DFT results

formula & symmetry & theory & result \\
\hline
ZrSnS$_2$Se$_2$ & Pm & MACE-MPA-0+D3(BJ) (machine-learned potential) & shear modulus (Hill average) 22.15 GPa; Young's modulus (Hill average) 56.19 GPa; Poisson's ratio (Hill average) 0.268 \\
Ga6AlP2As5 & R3m & PET-OMAD-S (machine-learned potential) & shear modulus (Hill average) 38.25 GPa; Young's modulus (Hill average) 96.60 GPa; elastic constant C11 127.2 GPa; elastic constant C12 42.09 GPa; elastic constant C13 33.98 GPa; elastic constant C33 135.9 GPa \\
FeNiSi2 & P21 & PET-OMat-S (machine-learned potential) & shear modulus (Hill average) 109.8 GPa; Young's modulus (Hill average) 279.8 GPa; Poisson's ratio (Hill average) 0.274; longitudinal speed of sound in a polycrystal 7.413 km/s; transverse speed of sound in a polycrystal 4.136 km/s; elastic Debye temperature 615.7 K \\
Pd16SbPI2 & I-4 & MACE-MPA-0 (machine-learned potential) & shear modulus (Hill average) 21.46 GPa; Young's modulus (Hill average) 60.44 GPa; highest zone-centre vibration of the computed cell 300.8 cm⁻¹; energy of mixing from Pd8PI and Pd8SbI in the P-4 structure 1.967 meV/atom \\
BaSr2PbO & P4/mmm & MACE-MPA-0 (machine-learned potential) & shear modulus (Hill average) 28.17 GPa; Young's modulus (Hill average) 68.84 GPa; highest zone-centre vibration of the computed cell 178.8 cm⁻¹; energy of mixing from Ba3PbO and Sr3PbO in the Pm-3m structure 18.24 meV/atom; Poisson's ratio (Hill average) 0.222; longitudinal speed of sound in a polycrystal 3.653 km/s \\
FeTeSe & Pmn21 & PET-OMat-S (machine-learned potential) & shear modulus (Hill average) 74.69 GPa; Young's modulus (Hill average) 183.9 GPa; highest zone-centre vibration of the computed cell 274.2 cm⁻¹; energy of mixing from FeTe2 and FeSe2 in the Pnnm structure 21.76 meV/atom; Poisson's ratio (Hill average) 0.231; longitudinal speed of sound in a polycrystal 5.275 km/s \\
GaAl$_5$N$_6$ & P31m & SevenNet-l3i5 (machine-learned potential) & shear modulus (Hill average) 111.3 GPa; Young's modulus (Hill average) 279.7 GPa; elastic constant C11 352.0 GPa; elastic constant C12 132.3 GPa; elastic constant C13 100.3 GPa; elastic constant C33 358.2 GPa \\
MgZn3Si4N8 & P1 & MACE-MPA-0 (machine-learned potential) & shear modulus (Hill average) 108.7 GPa; Young's modulus (Hill average) 272.6 GPa; highest zone-centre vibration of the computed cell 912.9 cm⁻¹; energy of mixing from ZnSiN2 and MgSiN2 in the Pna21 structure -2.752 meV/atom; Poisson's ratio (Hill average) 0.254; longitudinal speed of sound in a polycrystal 8.735 km/s \\
NiCdSb₄ & P2₁/c, No. 14 & PET-OMat-S (machine-learned potential) & shear modulus (Hill average) 17.22 GPa; Young's modulus (Hill average) 47.41 GPa \\
In$_4$Ga$_4$SSe$_7$ & P3m1 & MACE-MPA-0+D3(BJ) (machine-learned potential) & shear modulus (Hill average) 18.23 GPa; Young's modulus (Hill average) 46.26 GPa; elastic constant C11 77.24 GPa; elastic constant C12 28.31 GPa; elastic constant C13 12.18 GPa; elastic constant C33 51.23 GPa \\
Pt3NiAl6 & P3m1 & PET-OMat-S (machine-learned potential) & shear modulus (Hill average) 74.29 GPa; Young's modulus (Hill average) 190.4 GPa; elastic constant C11 231.7 GPa; elastic constant C12 101.0 GPa; elastic constant C13 91.15 GPa; elastic constant C33 278.4 GPa \\
Sn2SiGeO8 & Immm & MACE-MPA-0 (machine-learned potential) & shear modulus (Hill average) 113.0 GPa; Young's modulus (Hill average) 286.3 GPa; highest zone-centre vibration of the computed cell 777.2 cm⁻¹; energy of mixing from SnGeO4 and SnSiO4 in the Cmmm structure 2.442 meV/atom \\
In$_2$Ga$_2$AlAs$_3$P$_2$ & Cm & SevenNet-l3i5 (machine-learned potential) & shear modulus (Hill average) 32.11 GPa; Young's modulus (Hill average) 81.50 GPa; highest zone-centre vibration of the computed cell 385.6 cm⁻¹; energy of mixing from In2Ga2AlP5 and In2Ga2AlAs5 in the Cm structure 0.776 meV/atom \\
InGaSb2 & P3m1 & PET-MAD-S 1.6+D3(BJ) (machine-learned potential) & shear modulus (Hill average) 24.67 GPa; Young's modulus (Hill average) 62.82 GPa; elastic constant C11 80.94 GPa; elastic constant C12 31.50 GPa; elastic constant C13 23.11 GPa; elastic constant C33 98.76 GPa \\
In2B2AlSb5 & C2221 & PET-OMat-S (machine-learned potential) & shear modulus (Hill average) 27.43 GPa; Young's modulus (Hill average) 70.54 GPa; highest zone-centre vibration of the computed cell 490.6 cm⁻¹; Poisson's ratio (Hill average) 0.286; Vickers hardness (empirical estimate) 4.142 GPa; longitudinal speed of sound in a polycrystal 4.109 km/s \\
InGa$_2$P$_2$As & Imm2 & PET-OMat-S (machine-learned potential) & shear modulus (Hill average) 37.71 GPa; Young's modulus (Hill average) 94.49 GPa; Poisson's ratio (Hill average) 0.253; Vickers hardness (empirical estimate) 5.695 GPa; longitudinal speed of sound in a polycrystal 4.978 km/s; transverse speed of sound in a polycrystal 2.863 km/s \\